Simulation summary

[r2SCAN+rVV10] Tm4Bi3Te (Cmmm), (010) surface: surface energy per unit area = 0.70 J/m^2
[the Boltzmann equation for a metal (on r2SCAN's electron-phonon coupling, with PBEsol's spin-orbit correction)] BiCuSe (Pmn2_1): electron MFP at 300 K (r²SCAN, incl. SOC correction if any) = 4.0 nm, ρ_ph(300 K) from r2SCAN with any SOC correction = 72.35 uOhm cm, electrical resistivity of a square nanowire 8 nm wide at 300 K (r2SCAN, with any SOC correction) = 74.0 uOhm cm, electron transport relaxation time τ_tr at 300 K (Drude model, r2SCAN, incl. any SOC correction) = 6.1 fs, ratio of the largest to the smallest principal resistivity = 2.41, ρ_ph(300 K) along the most conductive axis = 57.86 uOhm cm
[r2SCAN+rVV10] RbCeTe2 (R-3m), (10-11) surface: surface energy per unit area = 0.53 J/m^2
[DFT-r2SCAN] PdCd2Ga (P6_3/mmc): net spin moment = 0.00 Bohr magnetons per atom
[DFT-HSE06] K3NbO4 (I-42m): theoretical band gap = 5.06 eV
[harmonic phonons in HSE06 (with PBEsol+U's Born charges)] Sc2V3O8 (C2/m): HSE06 highest zone-center phonon frequency without the non-analytical correction = 728 cm^-1, HSE06 imaginary soft-mode frequency (most negative value, 0 if none) = -419 cm^-1, minimum Γ-point optical mode frequency with the HSE06 hybrid functional (imaginary modes negative) = -419 cm^-1, lowest phonon frequency at cell-doubling wavevectors (HSE06, negative if imaginary) = -404 cm^-1, phonon ω_max (HSE06) = 777 cm^-1
[Boltzmann transport at a constant relaxation time (r2SCAN's bands fitted to HSE06's, with spin-orbit coupling)] thorium oxytelluride (P4/nmm), temperature: 600, bands: hse06, doping: 20: S (n-type, 10²⁰ cm⁻³, 600 K, constant τ) = -112 μV K⁻¹, conductivity effective mass at an electron concentration of 10²⁰ cm⁻³ and 600 K = 0.41 mₑ, complexity factor N_v*K* at an electron doping level of 10²⁰ cm⁻³ and T = 600 K = 1.1, maximum n-type power factor at 600 K (τ = 10 fs) = 8.8 μW/(cm K²), peak thermoelectric power factor (PF) for electrons along the most favorable axis at 600 K with a constant relaxation time of 10 fs = 11.7 μW/(cm K²), peak σS² along the most favorable axis relative to σS² along the least favorable axis at equal n-type doping (600 K) = 3.9
[DFT-HSE06] zircon-type thorium germanate, temperature: 300: lattice part of the thermal conductivity parallel to c at 300 K (Boltzmann transport theory, HSE06 hybrid DFT) = 12.67 W/m·K
[r2SCAN0] X2-Sc2SiO5 (C2/c): total (electronic + ionic) dielectric constant = 11.9
[Boltzmann equation in r2SCAN] GaAl2N3 (Cm): lattice thermal conductivity (κ_xx + κ_yy + κ_zz)/3 at 300 K (r2SCAN, BTE) = 129.20 W/m·K, worst-direction phonon thermal conductivity k_ph at 300 K (Boltzmann transport, r2SCAN) = 105.80 W/m·K, κ_ph anisotropy ratio (max/min, 300 K, r2SCAN-BTE) = 1.47, average relative linewidth ⟨Γ/ω⟩ at 300 K from the r2SCAN phonon Boltzmann equation = 0.27 %, off-diagonal share of the lattice thermal conductivity at 300 K from r2SCAN Boltzmann transport = 0.10 %
[r2SCAN, from the Fermi surface] Na2Sr4N (I41/amd): ⟨ω_p⟩ = 2.32 eV
[DFT-r2SCAN] Ta4BS5 (C2/m): incompressibility = 93 GPa